First-principles data

Task: estimate the r²SCAN result for YMoO3 [Pnma] (+2.4% uniaxial strain along [001], other dimensions held) (remark: not the ground state).
Answer: largest spin moment on one atom 1.941 μB, energy relative to the unstrained cell 5.608 meV/atom and uniaxial stress, positive in tension 6.047 GPa